Simulation summary

The band of the Si-O stretch of O bonded to Hf and Si (one mode per cell) at the reacting site after the step Hf-O-H* + GaMe3 → Hf-O-GaMe2* + CH4 (earlier: HfCl4 binds at O-H and loses Cl as HCl, then H2O replaces the grafted group's Cl with OH, releasing HCl (three times)) on α-cristobalite SiO2(101) surface with 4.9 single silanol groups per nm² (1.6 nm² cell) was studied in r2SCAN+rVV10 (remark: not checked against measurements; the product may have lower forms), where its IIR per cell (E ⊥ surface) equals 200 km/mol.